Computed values

Calculations on a lone Co adatom on the Pb-alloyed Cu(100) surface, with Pb in 25% of top-layer sites with r2SCAN+rVV10 (remark: the adatom is metastable, as it's lower once it enters or rearranges the surface; the added element's arrangement is assumed) yield an energy change on exchange with a surface atom of -0.993 eV.